Computed values

crystal & case & functional & remark & Fermi-contact hyperfine coupling a for silicon-29 [MHz] & ²⁹Si anisotropic hyperfine parameter b (with A∥ = a + 2b) [MHz] \\
\hline
4H-SiC & phosphorus-for-carbon substitution next to a magnesium-for-silicon substitution, 4H polytype, charge +2, spin 3/2, on the quasi-cubic site of C and the quasi-cubic site of Si, about C3v symmetry, nucleus: Si with 4 C at 1.85 to 1.93 Å, 1.89 Å from the atom with the most spin, mean of 3 alike & r²SCAN on HSE06 geometries & the isotropic part lacks core polarization & 8.13 & -0.74 \\